{"formula": "product complex for the gas-phase protonolysis reaction NiCl2 + HI → NiClI + HCl", "case": "in the S = 1 spin state", "xc": "r2SCAN-D4//ωB97X-D3(BJ)", "remark": "not checked against measurements", "H_rel (298 K, separated reactants as zero) [kJ mol⁻¹]": -57.1}
{"formula": "reactant complex of the gas-phase reaction MoCp2 + Si(OH)(CH3)(OSiH3)2 → MoH(OSi(CH3)(OSiH3)2)Cp2", "case": "triplet; second reactant: a molecular model of a silanol beside a methyl; surface modeled: a low-k organosilicate", "xc": "PBE0-D3(BJ)//ωB97X-D3(BJ)", "remark": "not checked against measurements", "H_rel (298 K, separated reactants as zero) [kJ mol⁻¹]": -44.2}
{"formula": "reactant complex of the gas-phase abstraction Ir(Me-amd)(CO)2 + Cl → Ir(CH3NC(CH3)NCH2)(CO)2 + HCl", "case": "doublet; Me-amd: N,N'-dimethylacetamidinate", "xc": "PBE0-D3(BJ)//ωB97X-D3(BJ)", "remark": "not checked against measurements", "H_rel (298 K, separated reactants as zero) [kJ mol⁻¹]": -182.3}
{"formula": "the reactant complex of the gas-phase protolysis CuI + (CH3)2NNH2 → Cu(CH3N(CH3)NH) + HI", "case": "singlet", "xc": "ωB97M-V//ωB97X-D3(BJ)", "remark": "not checked against measurements", "H_rel (298 K, separated reactants as zero) [kJ mol⁻¹]": -148.8}
{"formula": "reactant complex of the gas-phase ligand exchange Ir(acac)3 + AlH3 → IrH(acac)2 + AlH2(acac)", "case": "singlet; acac: acetylacetonate", "xc": "PBE0-D3(BJ)//ωB97X-D3(BJ)", "remark": "not checked against measurements", "H_rel (298 K, separated reactants as zero) [kJ mol⁻¹]": -86.6}
{"formula": "the reactant complex of the gas-phase insertion MoF5 + SiF2 → Mo(SiF3)F4", "case": "doublet", "xc": "PW6B95-D3(BJ)//ωB97X-D3(BJ)", "remark": "not checked against measurements", "H_rel (298 K, separated reactants as zero) [kJ mol⁻¹]": -63.9}
{"formula": "pre-abstraction complex for Ta(CH3)3Cl2 + O → Ta(CH2)(CH3)2Cl2 + OH (gas phase)", "case": "in the S = 1 spin state", "xc": "ωB97M-V//ωB97X-D3(BJ)", "remark": "not checked against measurements", "H_rel (298 K, separated reactants as zero) [kJ mol⁻¹]": -267.8}
{"formula": "post-reaction complex of the ligand exchange RuF5 + SiH(CH3)3 → RuHF4 + SiF(CH3)3 in the gas phase", "case": "quartet spin state", "xc": "PW6B95-D3(BJ)//ωB97X-D3(BJ)", "remark": "not checked against measurements", "H_rel (298 K, separated reactants as zero) [kJ mol⁻¹]": -271.0}
{"formula": "the reactant complex of the gas-phase oxidative addition Cu(hfac) + H2O → CuH(hfac)(OH)", "case": "singlet; hfac: hexafluoroacetylacetonate", "xc": "r2SCAN-D4//ωB97X-D3(BJ)", "remark": "not checked against measurements", "H_rel (298 K, separated reactants as zero) [kJ mol⁻¹]": -90.9}
{"formula": "the product complex of the gas-phase protolysis PtF6 + CH3CH2OH → Pt(CH3CH2O)F5 + HF", "case": "triplet", "xc": "PW6B95-D3(BJ)//ωB97X-D3(BJ)", "remark": "not checked against measurements; strong spin-orbit coupling is left out", "H_rel (298 K, separated reactants as zero) [kJ mol⁻¹]": -188.5}
{"formula": "the product complex of the gas-phase protolysis ZrHF3 + H2 → ZrH2F2 + HF", "case": "singlet", "xc": "r2SCAN-D4//ωB97X-D3(BJ)", "remark": "not checked against measurements", "H_rel (298 K, separated reactants as zero) [kJ mol⁻¹]": 194.3}
{"formula": "the product complex of the gas-phase protolysis Hf(N(CH3)2)3Cp + HCOOH → Hf(N(CH3)2)3(HCOO) + CpH", "case": "singlet", "xc": "PW6B95-D3(BJ)//ωB97X-D3(BJ)", "remark": "not checked against measurements", "H_rel (298 K, separated reactants as zero) [kJ mol⁻¹]": -53.7}
{"formula": "the reactant complex of the gas-phase ligand exchange Mo((CH3)3CN)2(N(CH3)2)2 + SiH2Cl2 → Mo((CH3)3CN)2(N(CH3)2)Cl + SiH2ClN(CH3)2", "case": "singlet", "xc": "PBE0-D3(BJ)//ωB97X-D3(BJ)", "remark": "not checked against measurements", "H_rel (298 K, separated reactants as zero) [kJ mol⁻¹]": -34.2}
{"formula": "reactant complex of the gas-phase protolysis Co(EtCp)2 + HCOOH → Co(EtCp)(HCOO) + EtCpH", "case": "doublet; EtCpH: 1-ethylcyclopentadiene", "xc": "ωB97M-V//ωB97X-D3(BJ)", "remark": "not checked against measurements", "H_rel (298 K, separated reactants as zero) [kJ mol⁻¹]": -25.7}
{"formula": "pre-abstraction complex for Ga(CH3)3 + Br → Ga(CH2)(CH3)2 + HBr (gas phase)", "case": "in the doublet electronic state", "xc": "PBE0-D3(BJ)//ωB97X-D3(BJ)", "remark": "not checked against measurements", "H_rel (298 K, separated reactants as zero) [kJ mol⁻¹]": -119.7}
{"formula": "product complex of the gas-phase protolysis MgCp2 + HCl → MgCpCl + CpH", "case": "spin singlet", "xc": "PBE0-D3(BJ)//ωB97X-D3(BJ)", "remark": "not checked against measurements", "H_rel (298 K, separated reactants as zero) [kJ mol⁻¹]": -79.1}
{"formula": "an intermediate of the gas-phase ligand exchange Pt(CH2CHCH2)2 + SiCl(CH3)3 → Pt(CH2CHCH2)Cl + Si(CH2CHCH2)(CH3)3", "case": "singlet, whose only reacting bonds are the old Pt-C and the new Pt-Cl", "xc": "ωB97M-V//ωB97X-D3(BJ)", "remark": "not checked against measurements", "H_rel (298 K, separated reactants as zero) [kJ mol⁻¹]": 46.9}
{"formula": "encounter complex in the gas-phase protolytic reaction of Hf(NH2)F3 with NH3 yielding Hf(NH2)2F2 and HF", "case": "spin singlet", "xc": "r2SCAN-D4//ωB97X-D3(BJ)", "remark": "not checked against measurements", "H_rel (298 K, separated reactants as zero) [kJ mol⁻¹]": -88.6}
{"formula": "reactant complex of the gas-phase abstraction Rh(EtCp)(chd) + OH → Rh(cyclo[C(CHCH3)CHCHCHCH])(chd) + H2O", "case": "doublet; chd: 1,3-cyclohexadiene", "xc": "r2SCAN-D4//ωB97X-D3(BJ)", "remark": "not checked against measurements", "H_rel (298 K, separated reactants as zero) [kJ mol⁻¹]": -155.5}
{"formula": "ligand-transfer intermediate in the gas-phase reaction B(CH2CH3)(CH3)2 + Zn(C2H5)2 → B(CH2CH3)2(CH3) + Zn(C2H5)(CH3)", "case": "total spin 0, having both the existing and the new bonds", "xc": "PBE0-D3(BJ)//ωB97X-D3(BJ)", "remark": "not checked against measurements", "H_rel (298 K, separated reactants as zero) [kJ mol⁻¹]": -7.9}
{"formula": "product complex for the gas-phase protonolysis reaction Hf(CH3O)4 + HBr → Hf(CH3O)3Br + CH3OH", "case": "spin singlet", "xc": "PBE0-D3(BJ)//ωB97X-D3(BJ)", "remark": "not checked against measurements", "H_rel (298 K, separated reactants as zero) [kJ mol⁻¹]": -97.8}
{"formula": "ligand-transfer intermediate in the gas-phase reaction Rh(CH2CHCH2)3 + Zn(C2H5)2 → Rh(CH2CHCH2)2(C2H5) + Zn(CH2CHCH2)(C2H5)", "case": "off-path singlet with both the original and the newly formed bonds", "xc": "PW6B95-D3(BJ)//ωB97X-D3(BJ)", "remark": "not checked against measurements", "H_rel (298 K, separated reactants as zero) [kJ mol⁻¹]": -1.0}
{"formula": "the product complex of the gas-phase protolysis Ir(acac)(CO)2 + (CH3)3CNH2 → Ir((CH3)3CNH)(CO)2 + Hacac", "case": "singlet; Hacac: acetylacetone (enol), acac: acetylacetonate", "xc": "r2SCAN-D4//ωB97X-D3(BJ)", "remark": "not checked against measurements", "H_rel (298 K, separated reactants as zero) [kJ mol⁻¹]": 71.1}
{"formula": "the reactant complex of the gas-phase abstraction Co(tmeda)Cl2 + OH → Co(CH3N(CH2)CH2CH2N(CH3)CH3)Cl2 + H2O", "case": "triplet; tmeda: tetramethylethylenediamine", "xc": "ωB97M-V//ωB97X-D3(BJ)", "remark": "not checked against measurements; spin-contaminated", "H_rel (298 K, separated reactants as zero) [kJ mol⁻¹]": -115.0}